Simulation summary

rVV10 predicts that a sheet of LuOBr (two layers, parallel, Br over O) has an electron affinity χ of 3.51 eV.
rVV10 predicts that a sheet of CrSCl (remark: doubtful) has an electron affinity χ of 4.99 eV.
HSEsol gives a sheet of GaSe an electron affinity χ of 3.65 eV.
HSE03 gives an ultrathin sheet of NbS2H (bilayer, 0° twist, S atop H) an electron affinity χ of 4.12 eV.
HISS+SOC gives an ultrathin sheet of PbAt2 (parallel-stacked bilayer with At directly above non-interfacial At) an electron affinity χ of 4.47 eV.
r²SCAN+D3(BJ) gives an ultrathin sheet of Ca2In2S5 (bilayer, 180° twist, S on top of S) an electron affinity χ of 4.62 eV.
r²SCAN+D3(BJ) predicts that a sheet of BSe (two layers, turned 180°, Se over B) has an electron affinity χ of 3.06 eV.
mTASK gives a sheet of Sc2Se3 (two layers, parallel, Se over Se) an electron affinity χ of 4.31 eV.
r²SCAN+D3(BJ) gives an ultrathin sheet of ZrSeHI (bilayer, 0° twist, Se atop H) (remark: doubtful) an electron affinity χ of 2.63 eV.
HSE12s gives an ultrathin sheet of SrH2S2 (bilayer, 180° twist, H on top of S) an electron affinity χ of 1.14 eV.
HSE06+D3 gives an ultrathin sheet of Mg2Ga2S5 (bilayer, 180° twist, S on top of S) an electron affinity χ of 3.60 eV.
DFT (LDA) predicts that a sheet of Pb2Bi2S5 (two layers, parallel, S over Bi) has an electron affinity χ of 5.47 eV.